First-principles data

We ran LDA on r2SCAN+rVV10 geometries on a free-standing (01-11) film of 6 cation layers cut from hexagonal (P-3m1) La2O3 (indexed on a 3.9 × 3.9 × 6.1 Å cell, 2×1 cell, with 8 H2O taken up on each face per 55 Å² cell) (remark: not checked against measurements) and found that its excess energy over bulk hexagonal (P-3m1) and gas-phase H2O at 0 K is -588.0 meV per cation.